1. monoclinic MnTaO$_2$N (space group Cc): DFT (r2SCAN) cell volume per atom 11.5 Å³/atom
2. rhombohedral CsBiS$_2$ (space group R$\bar{3}$m): DD-RSH-CAM with spin-orbit coupling calculated VBM–CBM gap 1.69 eV [experimental value: CsBiS2 (γ): band gap 1.1 eV]
3. tetragonal La$_2$MgAg$_4$In (space group P4/mmm): DFT (r2SCAN) total magnetic moment per atom 0.00 μ_B/atom
4. orthorhombic Na$_2$CuO$_2$ (space group Immm): DFT (r2SCAN) calculated E$_g$ (direct) 1.43 eV
5. orthorhombic Fe$_3$As$_2$P$_4$ (space group Pnnm): DFT (r2SCAN) ΔE$_f$ -0.31 eV per atom
6. tetragonal La$_2$NiO$_4$ (space group I4/mmm): DFT (r2SCAN) total magnetic moment per atom 0.00 μ_B/atom
7. orthorhombic CaH$_2$B$_2$O$_5$ (space group Pmn2$_1$): r2SCAN+rVV10 cell volume per atom 8.3 Å³/atom
8. orthorhombic CeRhSi (space group Pnma), U: 5, valence: 3: r2SCAN+U, with Ce³⁺ and U = 5 eV highest filled 4f level in r2SCAN+U -2.6 eV, lowest empty 4f level in r2SCAN+U 2.8 eV
9. monoclinic KAu$_2$AsP$_2$ (space group C2/c): r2SCAN+rVV10 G 16.2 GPa, elastic modulus 43.8 GPa
10. hexagonal trilithium arsenide (space group P6$_3$/mmc): AFQMC on cohesion (against r2SCAN) AFQMC correction to the cohesive energy 0.08 eV per atom
11. B3O4F (space group Ama2): DFT (r2SCAN) electronic part of the relative permittivity at the r²SCAN level 2.78
12. rhombohedral Li$_4$YbAs$_2$ (space group R$\bar{3}$m): r2SCAN+rVV10 ΔE$_f$ -0.97 eV per atom
13. trigonal Ca$_3$ZnSi$_5$O$_{14}$ (space group P321): hybrid DFT (HSE06) total magnetic moment per atom 0.00 μ_B/atom
14. SrAg4As2 (space group R-3m): DFT (r2SCAN) cell volume per atom 21.0 Å³/atom
15. trigonal Sc$_2$Zr$_3$Co$_{13}$ (space group P3m1): DFT (LDA) (remark: the magnetic order is undecided) largest atomic magnetic moment 1.53 μB, magnetic polarization J 0.00 T, magnitude of the spin polarization at the Fermi level 0.0 %, E(lowest non-FM order) − E(FM) -1 meV per magnetic atom
16. Ba2Ga3GeH3 (space group P3m1): DFT (r2SCAN) density 5.34 g/cm3, energy relative to competing phases 9 meV/atom, density of states at the Fermi energy 0.02 per eV per atom
17. tetragonal Li$_7$ONS (space group I4mm): hybrid DFT (HSE06) calculated E$_g$ (direct) 3.71 eV
18. orthorhombic TbBS$_3$ (space group Pna2$_1$): DFT-PBE (remark: 4f moments left out) total magnetic moment per atom 0.00 μ_B/atom
19. tetragonal MgZnS$_2$ (space group I$\bar{4}$2d): G0W0 from r2SCAN calculated difference between the direct and fundamental G0W0 band gaps without excitonic effects 0.00 eV
20. monoclinic CuWO$_3$F$_2$ (space group P2$_1$/m): DFT (r2SCAN) cell volume per atom 12.7 Å³/atom
21. rock-salt gadolinium monobismuthide: r2SCAN+rVV10 density 9.52 g/cm3, cohesive energy (E$_{coh}$) 4.52 eV per atom, density of states at the Fermi energy 0.12 per eV per atom
22. cubic Ba$_2$MgF$_6$ (space group Fm$\bar{3}$m): r2SCAN+rVV10 ΔE$_f$ -4.07 eV per atom
23. tetragonal vanadyl molybdate (space group P4/n): r2SCAN+U ΔE$_f$ -2.11 eV per atom
24. monoclinic MgAlSiN$_3$ (space group Cc): DFT-PBE ΔE$_f$ -1.22 eV per atom
25. tetragonal Ca$_2$ThMn$_4$Si$_4$ (space group I4/mmm): DFT (r2SCAN) cell volume per atom 19.2 Å³/atom
26. triclinic Ni$_5$In$_2$Si$_6$O$_{20}$ (space group P$\bar{1}$): r2SCAN+U (remark: the magnetic order is undecided) total magnetic moment per atom 0.06 μ_B/atom
27. Li3BiF6 (space group P63/m): HSEsol ΔE$_f$ -2.78 eV per atom
28. triclinic Cs$_2$PSe$_5$ (space group P$\bar{1}$): hybrid DFT (HSE06) calculated VBM–CBM gap 2.33 eV
29. SrHgO2 (space group P63/mcm): DFT (r2SCAN) total magnetic moment per atom 0.00 μ_B/atom
30. rhombohedral NiZrF$_6$ (space group R$\bar{3}$): r2SCAN+rVV10 total magnetic moment per atom 0.00 μ_B/atom
31. tetragonal MgZnGe$_2$P$_4$ (space group I$\bar{4}$): HSEsol total magnetic moment per atom 0.00 μ_B/atom
32. SrFeO3 (space group R-3m): r2SCAN+U ΔE$_f$ -2.19 eV per atom